Simulation summary

Within finite-field PBEsol, those unreacted O-H bonds that were held in place (1 per cell) around the step O-H* + MoOCl4 → O-MoOCl3* + HCl on Q³ α-cristobalite SiO2(101) surface (4.9 SiOH nm⁻²) (1.6 nm² per periodic cell) (remark: not checked against measurements; the product may have lower forms; each bond is taken as a local mode) is found to have a total infrared stretching intensity after the reaction step, polarised perpendicular to the surface of 2 km/mol.
Within finite-field PBEsol, those unreacted O-H bonds that were held in place (4 per cell) around the step O-H* + InMe3 → O-InMe2* + CH4 on hydroxylated m-HfO2(-111) surface (OH coverage: 2.3 nm⁻² terminal, 2.3 nm⁻² bridging) (1.3 nm² per periodic cell) (remark: not checked against measurements; another conformer than in r2SCAN+rVV10; noisy force constants; each bond is taken as a local mode) is found to have a sum of the infrared intensities of their stretching vibrations before the step, for light polarized along the surface normal of 104 km/mol.